Relaxed structures from a DFT study of the reaction MeOH → OMe* + H* (dissociative adsorption) on bare monoclinic HfO2(-111)

They can include metastable forms, forms that only their symmetry keeps from distorting, and reference structures, such as a clean host or a free molecule. Many lattices were held, and may come from another functional. Learned potentials proposed many of the starting structures, and made any amorphous part.

A slab (1 C, 4 H, 36 Hf and 73 O atoms), relaxed in r2SCAN+rVV10 with the first 36 atoms held:
114
Lattice="11.8704 0 0 -4.9449 11.0328 0 0 0 25" pbc="T T F"
O 7.925 3.174 6
O 2.319 6.852 6
O -3.286 10.529 6
O 10.59 0.415 6.448
O 4.985 4.093 6.448
O -0.62 7.771 6.448
O 4.385 0.5 6.553
O -1.22 4.177 6.553
O 5.045 7.855 6.553
O 8.164 0.628 6.949
Hf 9.442 2.306 6.904
O 2.559 4.306 6.949
Hf 3.837 5.984 6.904
O -3.046 7.983 6.949
Hf -1.768 9.662 6.904
O 1.771 1.988 7.136
O 8.036 5.665 7.136
O 2.431 9.343 7.136
Hf 3.791 2.556 7.16
Hf -1.815 6.234 7.16
Hf 4.451 9.911 7.16
Hf 6.25 0.095 7.445
Hf 0.579 0.316 7.425
Hf 0.645 3.773 7.445
Hf 6.844 3.994 7.425
Hf 6.91 7.45 7.445
Hf 1.239 7.671 7.425
O 5.826 2.099 7.943
O 0.221 5.776 7.943
O 6.486 9.454 7.943
O -0.571 2.208 8.154
O 5.695 5.886 8.154
O 0.089 9.564 8.154
O 8.513 3.061 8.492
O 2.908 6.738 8.492
O -2.697 10.416 8.492
O 3.746 2.903 9.128
O -1.867 6.588 9.131
O 4.399 10.255 9.131
O 6.639 0.185 9.496
O 1.028 3.859 9.494
O 7.301 7.539 9.499
O 0.225 0.264 9.729
O 6.496 3.943 9.732
O 0.889 7.624 9.73
Hf 5.49 2.025 10.03
Hf -0.133 5.714 10.045
Hf 6.149 9.378 10.028
O 4.208 0.436 10.161
O -1.396 4.107 10.172
O 4.875 7.787 10.181
Hf -0.286 2.251 10.266
Hf 5.986 5.927 10.272
Hf 0.371 9.603 10.268
Hf 8.539 3.543 10.5
Hf 2.936 7.215 10.492
Hf -2.673 10.902 10.489
O 9.644 1.677 10.589
O 4.048 5.351 10.585
O -1.56 9.039 10.606
Hf 8.374 0.085 10.739
Hf 2.769 3.756 10.729
Hf -2.819 7.425 10.765
O 1.754 1.849 11.028
O 8.025 5.522 11.047
O 2.42 9.199 11.042
O 1.631 5.591 11.248
O 7.222 1.921 11.278
O -3.986 9.277 11.271
O 4.512 2.867 11.647
O 5.164 10.232 11.643
O -1.117 6.528 11.655
O -0.245 2.771 12.269
O 6.025 6.43 12.276
O 0.44 10.187 12.256
O 8.826 3.583 12.616
O 3.256 7.265 12.61
O -2.393 10.969 12.601
O 8.031 0.011 12.837
O 2.431 3.692 12.818
O -3.17 7.373 12.866
Hf 1.404 1.81 13.326
Hf 7.608 2.018 13.328
Hf 7.686 5.475 13.339
Hf 2 5.693 13.289
O 0.869 7.488 13.331
Hf 2.076 9.136 13.282
Hf -3.623 9.392 13.31
O 0.199 0.142 13.595
Hf 4.466 3.238 13.613
O 6.477 3.801 13.6
Hf 5.11 10.591 13.612
Hf -1.141 6.934 13.699
Hf -0.56 10.856 13.829
O 5.716 1.475 13.912
Hf -1.187 3.504 13.862
O 0.115 5.19 13.882
Hf 5.081 7.163 13.864
O 6.343 8.855 13.859
O 9.475 1.62 14.213
O 3.87 5.287 14.206
O -1.773 9.053 14.181
O 3.267 1.698 14.309
O -2.332 5.346 14.329
O 3.902 9.049 14.323
O 0.326 2.618 14.767
O 6.591 6.277 14.77
O 0.871 9.792 14.774
H 0.073 8.439 15.503
O -0.315 7.535 15.73
H 1.627 6.775 15.924
C 0.666 6.806 16.464
H 0.304 5.789 16.605
H 0.838 7.285 17.43

A slab (1 C, 4 H, 36 Hf and 73 O atoms), relaxed in r2SCAN+rVV10 with the first 36 atoms held:
114
Lattice="11.8704 0 0 -4.9449 11.0328 0 0 0 25" pbc="T T F"
O 7.925 3.174 6
O 2.319 6.852 6
O -3.286 10.529 6
O 10.59 0.415 6.448
O 4.985 4.093 6.448
O -0.62 7.771 6.448
O 4.385 0.5 6.553
O -1.22 4.177 6.553
O 5.045 7.855 6.553
O 8.164 0.628 6.949
Hf 9.442 2.306 6.904
O 2.559 4.306 6.949
Hf 3.837 5.984 6.904
O -3.046 7.983 6.949
Hf -1.768 9.662 6.904
O 1.771 1.988 7.136
O 8.036 5.665 7.136
O 2.431 9.343 7.136
Hf 3.791 2.556 7.16
Hf -1.815 6.234 7.16
Hf 4.451 9.911 7.16
Hf 6.25 0.095 7.445
Hf 0.579 0.316 7.425
Hf 0.645 3.773 7.445
Hf 6.844 3.994 7.425
Hf 6.91 7.45 7.445
Hf 1.239 7.671 7.425
O 5.826 2.099 7.943
O 0.221 5.776 7.943
O 6.486 9.454 7.943
O -0.571 2.208 8.154
O 5.695 5.886 8.154
O 0.089 9.564 8.154
O 8.513 3.061 8.492
O 2.908 6.738 8.492
O -2.697 10.416 8.492
O 3.746 2.903 9.129
O -1.873 6.589 9.134
O 4.398 10.246 9.133
O 6.637 0.178 9.498
O 1.027 3.861 9.497
O 7.305 7.538 9.505
O 0.221 0.259 9.731
O 6.499 3.945 9.736
O 0.894 7.63 9.728
Hf 5.488 2.026 10.028
Hf 6.156 9.37 10.031
Hf -0.146 5.724 10.062
O 4.209 0.437 10.178
O -1.398 4.104 10.179
O 4.876 7.785 10.185
Hf -0.284 2.253 10.261
Hf 5.996 5.931 10.274
Hf 0.361 9.602 10.271
Hf 8.538 3.542 10.5
Hf 2.94 7.196 10.476
Hf -2.684 10.901 10.48
O 9.64 1.673 10.574
O 4.052 5.35 10.58
O -1.566 9.05 10.598
Hf 8.381 0.092 10.731
Hf 2.763 3.758 10.729
Hf -2.796 7.416 10.801
O 1.752 1.853 11.017
O 2.424 9.188 11.047
O 8.028 5.521 11.066
O 7.216 1.912 11.276
O 1.637 5.598 11.252
O -3.986 9.275 11.287
O 4.512 2.868 11.649
O 5.162 10.229 11.646
O -1.11 6.546 11.655
O -0.266 2.737 12.265
O 6.025 6.434 12.279
O 0.433 10.146 12.281
O 8.814 3.555 12.606
O 3.252 7.273 12.603
O -2.399 10.983 12.586
O 2.424 3.691 12.817
O 3.072 11.028 12.83
O -3.161 7.381 12.918
Hf 2.136 9.081 13.199
Hf 1.378 1.823 13.322
Hf 7.595 2 13.328
Hf 7.694 5.463 13.345
Hf 1.986 5.692 13.303
Hf -3.632 9.392 13.33
O 0.885 7.501 13.393
O 0.194 0.141 13.593
Hf 4.463 3.242 13.61
O 6.474 3.785 13.608
Hf 5.109 10.592 13.615
O 0.097 5.154 13.791
Hf -1.127 6.928 13.832
Hf -0.643 10.885 13.783
O 5.705 1.441 13.91
Hf -1.21 3.501 13.854
Hf 5.091 7.15 13.874
O 6.339 8.856 13.891
O 9.461 1.595 14.211
O 3.877 5.28 14.187
O -1.785 9.145 14.229
O 3.256 1.698 14.295
O -2.354 5.288 14.328
O 3.892 9.042 14.312
O 0.313 2.621 14.764
O 6.59 6.262 14.776
O 0.878 9.805 14.835
H 0.487 9.034 15.297
O -0.461 7.223 15.701
H 1.514 6.589 15.857
C 0.534 6.549 16.396
H 0.299 5.486 16.546
H 0.714 7.012 17.374

A slab (1 C, 4 H, 36 Hf and 73 O atoms), relaxed in r2SCAN+rVV10 with the first 36 atoms held:
114
Lattice="11.8704 0 0 -4.9449 11.0328 0 0 0 25" pbc="T T F"
O 7.925 3.174 6
O 2.319 6.852 6
O -3.286 10.529 6
O 10.59 0.415 6.448
O 4.985 4.093 6.448
O -0.62 7.771 6.448
O 4.385 0.5 6.553
O -1.22 4.177 6.553
O 5.045 7.855 6.553
O 8.164 0.628 6.949
Hf 9.442 2.306 6.904
O 2.559 4.306 6.949
Hf 3.837 5.984 6.904
O -3.046 7.983 6.949
Hf -1.768 9.662 6.904
O 1.771 1.988 7.136
O 8.036 5.665 7.136
O 2.431 9.343 7.136
Hf 3.791 2.556 7.16
Hf -1.815 6.234 7.16
Hf 4.451 9.911 7.16
Hf 6.25 0.095 7.445
Hf 0.579 0.316 7.425
Hf 0.645 3.773 7.445
Hf 6.844 3.994 7.425
Hf 6.91 7.45 7.445
Hf 1.239 7.671 7.425
O 5.826 2.099 7.943
O 0.221 5.776 7.943
O 6.486 9.454 7.943
O -0.571 2.208 8.154
O 5.695 5.886 8.154
O 0.089 9.564 8.154
O 8.513 3.061 8.492
O 2.908 6.738 8.492
O -2.697 10.416 8.492
O 3.73 2.88 9.127
O -1.873 6.555 9.135
O 4.392 10.244 9.132
O 6.631 0.169 9.498
O 1.023 3.863 9.494
O 7.294 7.528 9.501
O 0.23 0.26 9.727
O 6.496 3.942 9.725
O 0.892 7.617 9.726
Hf 5.498 2.024 10.039
Hf -0.125 5.697 10.032
Hf 6.142 9.381 10.027
O -1.392 4.106 10.228
O 4.881 7.784 10.217
O 4.228 0.426 10.251
Hf -0.28 2.241 10.267
Hf 5.979 5.913 10.273
Hf 0.37 9.586 10.271
Hf 8.527 3.515 10.517
O 4.024 5.367 10.55
Hf 2.932 7.213 10.488
O -1.586 9.02 10.537
Hf -2.675 10.886 10.491
O 9.653 1.671 10.571
Hf 8.366 0.097 10.749
Hf 2.764 3.763 10.732
Hf -2.842 7.423 10.747
O 1.769 1.836 11.037
O 8.024 5.502 11.061
O 2.422 9.197 11.058
O 7.231 1.916 11.27
O 1.615 5.602 11.278
O -3.991 9.267 11.276
O 4.521 2.968 11.595
O -1.074 6.59 11.645
O 5.179 10.252 11.63
O -0.236 2.719 12.27
O 5.983 6.329 12.298
O 0.346 9.895 12.302
O 3.195 7.264 12.618
O -2.392 10.912 12.609
O 8.779 3.545 12.66
O 2.435 3.676 12.829
O -3.184 7.338 12.836
O 3.081 11.018 12.833
Hf 1.405 1.784 13.344
Hf 2.001 5.686 13.334
Hf 2.089 9.108 13.307
Hf -3.61 9.34 13.327
Hf 7.596 1.964 13.443
Hf 7.664 5.423 13.355
O 5.581 1.41 13.476
O 0.235 0.097 13.64
Hf 4.457 3.191 13.574
Hf -1.141 6.892 13.619
Hf 5.137 10.572 13.595
O 6.467 3.74 13.749
Hf -1.19 3.461 13.844
O 0.085 5.151 13.795
O 0.894 7.474 13.751
O 6.35 8.81 13.814
Hf -0.581 10.823 13.807
Hf 5.07 7.126 13.88
O 9.601 1.573 14.129
O 3.855 5.297 14.223
O -1.746 8.948 14.234
O 3.264 1.667 14.335
O -2.334 5.351 14.321
O 3.923 9.032 14.331
O 0.34 2.618 14.769
O 6.595 6.277 14.783
O 1.042 10.1 14.783
H 6.664 0.236 15.248
O 7.226 1.123 15.448
H 3.703 10.966 16.404
C 8.093 0.867 16.554
H 8.799 1.69 16.654
H 7.495 0.779 17.464

A slab (1 C, 4 H, 36 Hf and 73 O atoms), relaxed in r2SCAN+rVV10 with the first 36 atoms held:
114
Lattice="11.8704 0 0 -4.9449 11.0328 0 0 0 25" pbc="T T F"
O 7.925 3.174 6
O 2.319 6.852 6
O -3.286 10.529 6
O 10.59 0.415 6.448
O 4.985 4.093 6.448
O -0.62 7.771 6.448
O 4.385 0.5 6.553
O -1.22 4.177 6.553
O 5.045 7.855 6.553
O 8.164 0.628 6.949
Hf 9.442 2.306 6.904
O 2.559 4.306 6.949
Hf 3.837 5.984 6.904
O -3.046 7.983 6.949
Hf -1.768 9.662 6.904
O 1.771 1.988 7.136
O 8.036 5.665 7.136
O 2.431 9.343 7.136
Hf 3.791 2.556 7.16
Hf -1.815 6.234 7.16
Hf 4.451 9.911 7.16
Hf 6.25 0.095 7.445
Hf 0.579 0.316 7.425
Hf 0.645 3.773 7.445
Hf 6.844 3.994 7.425
Hf 6.91 7.45 7.445
Hf 1.239 7.671 7.425
O 5.826 2.099 7.943
O 0.221 5.776 7.943
O 6.486 9.454 7.943
O -0.571 2.208 8.154
O 5.695 5.886 8.154
O 0.089 9.564 8.154
O 8.513 3.061 8.492
O 2.908 6.738 8.492
O -2.697 10.416 8.492
O 3.729 2.877 9.126
O -1.873 6.554 9.135
O 4.392 10.243 9.134
O 6.632 0.168 9.499
O 1.022 3.862 9.493
O 7.293 7.529 9.501
O 0.229 0.26 9.729
O 6.496 3.942 9.723
O 0.892 7.617 9.726
Hf 5.497 2.024 10.038
Hf -0.125 5.697 10.032
Hf 6.142 9.381 10.03
O -1.392 4.106 10.229
O 4.883 7.784 10.223
O 4.229 0.426 10.255
Hf -0.28 2.24 10.268
Hf 5.979 5.912 10.273
Hf 0.371 9.585 10.271
Hf 8.528 3.517 10.514
O 4.022 5.367 10.543
Hf 2.932 7.212 10.489
O -1.586 9.02 10.535
Hf -2.674 10.885 10.492
O 9.652 1.671 10.571
Hf 2.763 3.764 10.73
Hf -2.842 7.422 10.748
Hf 8.368 0.093 10.753
O 1.771 1.835 11.035
O 8.024 5.503 11.058
O 2.425 9.196 11.06
O 7.232 1.915 11.268
O 1.613 5.601 11.278
O -3.99 9.266 11.278
O 4.526 2.98 11.59
O -1.074 6.59 11.645
O 5.177 10.252 11.636
O -0.235 2.715 12.271
O 5.979 6.312 12.302
O 0.345 9.883 12.302
O 3.194 7.256 12.617
O -2.39 10.912 12.611
O 8.77 3.55 12.658
O 2.435 3.673 12.826
O -3.186 7.333 12.838
O 3.074 11.014 12.844
Hf 1.404 1.78 13.345
Hf 1.999 5.682 13.336
Hf 2.09 9.102 13.312
Hf -3.609 9.338 13.329
Hf 7.597 1.965 13.426
Hf 7.663 5.421 13.36
O 5.572 1.413 13.452
O 0.237 0.093 13.647
Hf 4.454 3.191 13.569
Hf -1.141 6.888 13.621
Hf 5.134 10.569 13.606
Hf -1.191 3.452 13.848
O 6.472 3.727 13.785
O 0.083 5.147 13.791
O 0.894 7.469 13.757
O 6.352 8.804 13.811
Hf -0.573 10.82 13.803
Hf 5.068 7.124 13.882
O 9.606 1.571 14.108
O 3.853 5.292 14.226
O -1.744 8.945 14.232
O 3.265 1.671 14.342
O -2.335 5.347 14.324
O 3.925 9.021 14.326
O 0.344 2.619 14.769
O 6.593 6.272 14.787
O 1.052 10.108 14.779
H 6.76 0.227 15.268
O 7.269 1.132 15.472
H 5.497 1.967 16.21
C 6.549 1.82 16.494
H 7.011 2.795 16.657
H 6.582 1.241 17.42

A slab (1 C, 4 H, 36 Hf and 73 O atoms), relaxed in r2SCAN+rVV10 with the first 36 atoms held:
114
Lattice="11.8704 0 0 -4.9449 11.0328 0 0 0 25" pbc="T T F"
O 7.925 3.174 6
O 2.319 6.852 6
O -3.286 10.529 6
O 10.59 0.415 6.448
O 4.985 4.093 6.448
O -0.62 7.771 6.448
O 4.385 0.5 6.553
O -1.22 4.177 6.553
O 5.045 7.855 6.553
O 8.164 0.628 6.949
Hf 9.442 2.306 6.904
O 2.559 4.306 6.949
Hf 3.837 5.984 6.904
O -3.046 7.983 6.949
Hf -1.768 9.662 6.904
O 1.771 1.988 7.136
O 8.036 5.665 7.136
O 2.431 9.343 7.136
Hf 3.791 2.556 7.16
Hf -1.815 6.234 7.16
Hf 4.451 9.911 7.16
Hf 6.25 0.095 7.445
Hf 0.579 0.316 7.425
Hf 0.645 3.773 7.445
Hf 6.844 3.994 7.425
Hf 6.91 7.45 7.445
Hf 1.239 7.671 7.425
O 5.826 2.099 7.943
O 0.221 5.776 7.943
O 6.486 9.454 7.943
O -0.571 2.208 8.154
O 5.695 5.886 8.154
O 0.089 9.564 8.154
O 8.513 3.061 8.492
O 2.908 6.738 8.492
O -2.697 10.416 8.492
O 3.738 2.91 9.131
O -1.866 6.577 9.131
O 4.406 10.259 9.128
O 6.633 0.182 9.494
O 1.036 3.861 9.5
O 7.299 7.54 9.496
O 0.23 0.265 9.733
O 6.494 3.946 9.731
O 0.885 7.62 9.73
Hf 5.472 2.036 10.045
Hf -0.116 5.7 10.028
Hf 6.15 9.38 10.029
O 4.209 0.429 10.174
O -1.391 4.11 10.181
O 4.868 7.791 10.161
Hf -0.279 2.249 10.272
Hf 5.976 5.925 10.268
Hf 0.375 9.606 10.265
Hf 8.541 3.537 10.493
Hf 2.932 7.225 10.489
Hf -2.671 10.898 10.5
O 9.653 1.673 10.586
O 4.045 5.362 10.607
O -1.566 9.032 10.588
Hf 8.374 0.079 10.728
Hf -2.836 7.441 10.739
Hf 2.786 3.747 10.766
O 1.76 1.844 11.048
O 8.025 5.521 11.041
O 2.415 9.205 11.028
O 7.236 1.912 11.248
O 1.619 5.599 11.272
O -3.989 9.275 11.278
O -1.1 6.555 11.643
O 5.172 10.221 11.648
O 4.488 2.851 11.655
O -0.241 2.752 12.276
O 6.044 6.508 12.255
O 0.414 10.122 12.27
O 8.861 3.586 12.61
O 3.211 7.292 12.601
O -2.385 10.936 12.617
O 8.036 0.014 12.818
O -3.179 7.366 12.836
O 2.436 3.695 12.868
Hf 1.42 1.797 13.339
Hf 7.604 2.015 13.289
O 6.473 3.81 13.33
Hf 7.68 5.458 13.28
Hf 1.982 5.714 13.311
Hf 2.065 9.165 13.325
Hf -3.603 9.371 13.328
O 0.212 0.123 13.599
Hf -1.155 6.912 13.612
O 0.859 7.496 13.596
Hf 5.126 10.593 13.613
Hf 4.464 3.255 13.701
Hf 5.045 7.178 13.83
O 5.72 1.51 13.882
Hf -1.187 3.484 13.865
O 0.078 5.176 13.86
O 6.376 8.83 13.913
Hf -0.528 10.856 13.863
O 9.472 1.61 14.21
O 3.832 5.376 14.184
O -1.737 8.973 14.217
O 3.273 1.667 14.33
O -2.364 5.369 14.322
O 3.927 9.053 14.308
O 0.324 2.597 14.771
O 6.478 6.116 14.772
O 0.987 9.972 14.767
H 5.676 4.76 15.505
O 5.293 3.855 15.732
H 7.247 3.129 15.933
C 6.28 3.13 16.463
H 5.936 2.104 16.582
H 6.433 3.595 17.439

A slab (1 C, 4 H, 36 Hf and 73 O atoms), relaxed in r2SCAN+rVV10 with the first 36 atoms held:
114
Lattice="11.8704 0 0 -4.9449 11.0328 0 0 0 25" pbc="T T F"
O 7.924 3.174 6
O 2.319 6.852 6
O -3.286 10.529 6
O 10.59 0.416 6.448
O 4.985 4.093 6.448
O -0.62 7.771 6.448
O 4.385 0.5 6.553
O -1.22 4.177 6.553
O 5.045 7.855 6.553
O 8.164 0.628 6.949
Hf 9.442 2.306 6.904
O 2.559 4.306 6.949
Hf 3.837 5.984 6.904
O -3.046 7.983 6.949
Hf -1.768 9.662 6.904
O 1.771 1.988 7.136
O 8.036 5.665 7.136
O 2.431 9.343 7.136
Hf 3.79 2.556 7.16
Hf -1.815 6.234 7.16
Hf 4.451 9.911 7.16
Hf 6.25 0.095 7.445
Hf 0.579 0.316 7.425
Hf 0.645 3.773 7.445
Hf 6.844 3.994 7.425
Hf 6.91 7.45 7.445
Hf 1.239 7.671 7.425
O 5.826 2.098 7.943
O 0.221 5.776 7.943
O 6.486 9.454 7.943
O -0.571 2.208 8.154
O 5.695 5.886 8.154
O 0.09 9.564 8.154
O 8.513 3.06 8.492
O 2.908 6.738 8.492
O -2.697 10.416 8.492
O 3.731 2.879 9.127
O -1.872 6.555 9.136
O 4.392 10.243 9.132
O 6.631 0.169 9.499
O 1.023 3.863 9.494
O 7.294 7.528 9.501
O 0.23 0.26 9.728
O 6.496 3.941 9.725
O 0.892 7.617 9.726
Hf 5.498 2.024 10.04
Hf -0.125 5.697 10.032
Hf 6.142 9.381 10.027
O -1.392 4.105 10.229
O 4.881 7.784 10.217
O 4.228 0.426 10.252
Hf -0.281 2.241 10.267
Hf 5.979 5.913 10.274
Hf 0.37 9.586 10.271
Hf 8.527 3.514 10.518
Hf 2.932 7.213 10.489
O -1.585 9.02 10.538
Hf -2.675 10.886 10.492
O 9.652 1.67 10.571
O 4.024 5.367 10.55
Hf 2.764 3.762 10.732
Hf -2.842 7.423 10.747
Hf 8.366 0.096 10.75
O 1.77 1.836 11.036
O 8.025 5.501 11.06
O 2.422 9.197 11.058
O 7.231 1.916 11.272
O 1.614 5.602 11.278
O -3.991 9.267 11.276
O 4.521 2.966 11.596
O -1.074 6.589 11.645
O 5.178 10.251 11.631
O -0.236 2.717 12.271
O 5.983 6.327 12.299
O 0.347 9.897 12.303
O 3.195 7.264 12.619
O -2.392 10.912 12.61
O 8.78 3.546 12.662
O 2.434 3.676 12.829
O -3.184 7.337 12.836
O 3.081 11.017 12.835
Hf 1.403 1.784 13.346
Hf 2.001 5.686 13.334
Hf 2.086 9.11 13.311
Hf -3.61 9.34 13.327
Hf 7.596 1.964 13.443
Hf 7.663 5.424 13.357
O 5.583 1.411 13.48
O 0.235 0.096 13.644
Hf 4.457 3.192 13.575
Hf -1.142 6.893 13.62
Hf 5.136 10.571 13.596
O 6.467 3.741 13.749
Hf -1.19 3.462 13.843
O 0.084 5.15 13.793
O 0.894 7.473 13.752
O 6.349 8.809 13.811
Hf -0.58 10.823 13.808
Hf 5.069 7.127 13.88
O 9.6 1.573 14.13
O 3.854 5.296 14.223
O -1.747 8.948 14.234
O 3.264 1.668 14.337
O -2.334 5.352 14.322
O 3.923 9.033 14.333
O 0.338 2.618 14.77
O 6.594 6.279 14.784
O 1.038 10.096 14.784
H 6.664 0.253 15.259
O 7.226 1.129 15.456
H 3.614 10.919 16.462
C 8.089 0.87 16.567
H 8.863 1.635 16.604
H 7.502 0.887 17.488

A slab (1 C, 4 H, 36 Hf and 73 O atoms), relaxed in r2SCAN+rVV10 with the first 36 atoms held:
114
Lattice="11.8704 0 0 -4.9449 11.0328 0 0 0 25" pbc="T T F"
O 7.925 3.174 6
O 2.319 6.852 6
O -3.286 10.529 6
O 10.59 0.415 6.448
O 4.985 4.093 6.448
O -0.62 7.771 6.448
O 4.385 0.5 6.553
O -1.22 4.177 6.553
O 5.045 7.855 6.553
O 8.164 0.628 6.949
Hf 9.442 2.306 6.904
O 2.559 4.306 6.949
Hf 3.837 5.984 6.904
O -3.046 7.983 6.949
Hf -1.768 9.662 6.904
O 1.771 1.988 7.136
O 8.036 5.665 7.136
O 2.431 9.343 7.136
Hf 3.791 2.556 7.16
Hf -1.815 6.234 7.16
Hf 4.451 9.911 7.16
Hf 6.25 0.095 7.445
Hf 0.579 0.316 7.425
Hf 0.645 3.773 7.445
Hf 6.844 3.994 7.425
Hf 6.91 7.45 7.445
Hf 1.239 7.671 7.425
O 5.826 2.099 7.943
O 0.221 5.776 7.943
O 6.486 9.454 7.943
O -0.571 2.208 8.154
O 5.695 5.886 8.154
O 0.089 9.564 8.154
O 8.513 3.061 8.492
O 2.908 6.738 8.492
O -2.697 10.416 8.492
O 3.752 2.912 9.124
O -1.88 6.592 9.14
O 4.395 10.242 9.133
O 6.637 0.174 9.499
O 1.026 3.867 9.493
O 7.312 7.532 9.509
O 0.212 0.255 9.736
O 6.513 3.96 9.743
O 0.895 7.634 9.727
Hf 5.489 2.024 10.025
Hf -0.145 5.724 10.046
Hf 6.168 9.366 10.041
O 4.214 0.44 10.184
O -1.399 4.102 10.173
O 4.875 7.786 10.172
Hf -0.287 2.251 10.257
Hf 6 5.942 10.278
Hf 0.355 9.61 10.288
Hf 8.542 3.543 10.505
Hf 2.94 7.208 10.473
Hf -2.694 10.892 10.48
O 9.636 1.667 10.575
O 4.059 5.36 10.598
O -1.57 9.045 10.57
Hf 8.378 0.082 10.728
Hf 2.766 3.763 10.715
Hf -2.789 7.436 10.828
O 1.751 1.861 10.996
O 8.038 5.537 11.115
O 2.4 9.19 11.068
O 1.639 5.607 11.25
O 7.206 1.906 11.273
O -3.984 9.261 11.303
O 4.516 2.875 11.638
O -1.092 6.535 11.644
O 5.135 10.199 11.648
O -0.267 2.731 12.259
O 6.053 6.497 12.283
O 0.361 10.062 12.331
O -2.377 10.993 12.538
O 8.819 3.52 12.593
O 3.242 7.277 12.599
O 2.433 3.692 12.798
O 3.048 11.026 12.836
O -3.025 7.449 13.014
Hf 2.091 9.078 13.225
Hf 1.389 1.817 13.295
Hf 7.578 1.998 13.32
Hf 2.023 5.678 13.292
Hf 7.695 5.475 13.352
Hf -3.635 9.454 13.421
O 0.155 0.165 13.491
Hf 4.471 3.265 13.595
O 6.483 3.818 13.576
O 0.914 7.443 13.558
Hf 5.087 10.587 13.61
O 0.138 5.054 13.805
Hf -1.065 6.719 13.818
Hf -0.705 10.943 13.847
O 5.697 1.488 13.936
Hf -1.226 3.398 13.87
Hf 5.094 7.181 13.878
O 6.327 8.887 13.956
O 9.444 1.579 14.228
O 3.889 5.294 14.185
O 3.247 1.755 14.286
O 9.514 5.183 14.339
O 3.866 9.038 14.312
O -2.077 9.683 14.633
O 0.314 2.547 14.763
O 6.596 6.28 14.777
O 0.846 9.826 14.85
H 0.463 9.08 15.35
O -0.883 7.363 15.655
H -2.489 6.78 16.826
C -1.642 7.481 16.833
H -2.034 8.5 16.924
H -1.016 7.262 17.705

A slab (1 C, 4 H, 36 Hf and 73 O atoms), relaxed in r2SCAN+rVV10 with the first 36 atoms held:
114
Lattice="11.8704 0 0 -4.9449 11.0328 0 0 0 25" pbc="T T F"
O 7.925 3.174 6
O 2.319 6.852 6
O -3.286 10.529 6
O 10.59 0.415 6.448
O 4.985 4.093 6.448
O -0.62 7.771 6.448
O 4.385 0.5 6.553
O -1.22 4.177 6.553
O 5.045 7.855 6.553
O 8.164 0.628 6.949
Hf 9.442 2.306 6.904
O 2.559 4.306 6.949
Hf 3.837 5.984 6.904
O -3.046 7.983 6.949
Hf -1.768 9.662 6.904
O 1.771 1.988 7.136
O 8.036 5.665 7.136
O 2.431 9.343 7.136
Hf 3.791 2.556 7.16
Hf -1.815 6.234 7.16
Hf 4.451 9.911 7.16
Hf 6.25 0.095 7.445
Hf 0.579 0.316 7.425
Hf 0.645 3.773 7.445
Hf 6.844 3.994 7.425
Hf 6.91 7.45 7.445
Hf 1.239 7.671 7.425
O 5.826 2.099 7.943
O 0.221 5.776 7.943
O 6.486 9.454 7.943
O -0.571 2.208 8.154
O 5.695 5.886 8.154
O 0.089 9.564 8.154
O 8.513 3.061 8.492
O 2.908 6.738 8.492
O -2.697 10.416 8.492
O 3.752 2.912 9.124
O -1.88 6.592 9.139
O 4.395 10.241 9.133
O 6.637 0.174 9.499
O 1.026 3.867 9.493
O 7.312 7.532 9.509
O 0.212 0.254 9.736
O 6.512 3.96 9.743
O 0.895 7.634 9.727
Hf 5.489 2.024 10.025
Hf -0.144 5.724 10.046
Hf 6.168 9.366 10.041
O 4.214 0.44 10.185
O -1.399 4.102 10.174
O 4.875 7.786 10.173
Hf -0.288 2.251 10.257
Hf 6 5.941 10.278
Hf 0.354 9.61 10.288
Hf 8.541 3.544 10.505
Hf 2.94 7.208 10.473
Hf -2.695 10.892 10.479
O 9.635 1.667 10.575
O 4.059 5.359 10.598
O -1.571 9.045 10.569
Hf 8.378 0.082 10.728
Hf 2.765 3.763 10.715
Hf -2.79 7.436 10.828
O 1.751 1.861 10.996
O 8.038 5.537 11.114
O 2.399 9.19 11.068
O 1.639 5.607 11.25
O 7.206 1.906 11.273
O -3.985 9.262 11.303
O 4.516 2.875 11.639
O -1.091 6.537 11.643
O 5.134 10.2 11.648
O -0.267 2.73 12.259
O 6.052 6.495 12.284
O 0.36 10.06 12.331
O -2.377 10.993 12.538
O 8.818 3.52 12.593
O 3.242 7.277 12.599
O 2.433 3.691 12.798
O 3.047 11.025 12.836
O -3.026 7.449 13.013
Hf 2.09 9.078 13.225
Hf 1.388 1.817 13.296
Hf 7.578 1.998 13.32
Hf 2.023 5.678 13.292
Hf 7.694 5.475 13.353
Hf -3.636 9.455 13.421
O 0.154 0.164 13.493
Hf 4.471 3.264 13.595
O 6.483 3.817 13.578
O 0.915 7.443 13.559
Hf 5.086 10.587 13.61
O 0.137 5.054 13.802
Hf -1.065 6.718 13.816
Hf -0.706 10.942 13.847
O 5.696 1.487 13.934
Hf -1.227 3.398 13.87
Hf 5.094 7.181 13.878
O 6.325 8.887 13.953
O 9.444 1.579 14.227
O 3.889 5.293 14.184
O 3.246 1.755 14.287
O 9.514 5.184 14.339
O 3.866 9.038 14.313
O -2.078 9.682 14.633
O 0.314 2.55 14.764
O 6.595 6.281 14.777
O 0.845 9.825 14.85
H 0.463 9.08 15.351
O -0.887 7.361 15.654
H -2.512 6.758 16.786
C -1.674 7.467 16.815
H -2.076 8.481 16.901
H -1.066 7.249 17.701
